| formula | symmetry | system | theory | remark | result |
|---|---|---|---|---|---|
| potassium sodium molybdenum oxide (K5Na3Mo4O16) | P1 | Nb-for-Mo substitution, on the 1a site, fractional coordinates 0.01, 1.01, 0.72 | r2SCAN with HSE06 band edges | further charges may be stable | ε(-/+) − Ev 2.09 eV; Ec − ε(-/+) 3.79 eV |
| Cd3Te2Se | Cc | Se on Cd's site, site 4a at 0.0 0.24 0.52 | DFT-HSE06 | further charges may be stable | ε(+/2+) − Ev 0.04 eV; Ec − ε(+/2+) 1.43 eV; ε(0/+) − Ev 0.25 eV; Ec − ε(0/+) 1.22 eV; ε(2-/0) − Ev 1.38 eV; Ec − ε(2-/0) 0.09 eV |
| 4H-SiC | P63mc | P on Si's site next to interstitial N | DFT-HSE06 | - | ε(+/2+) − Ev 0.21 eV; Ec − ε(+/2+) 2.93 eV; ε(0/+) − Ev 1.52 eV; Ec − ε(0/+) 1.62 eV |
| m-HfO2 | - | complex of an Al-for-Hf substitution and a Mg-for-Hf substitution | PBE0 | the host may rearrange around Al_Hf–Mg_Hf(-1) | ε(3-/-) − Ev 2.35 eV |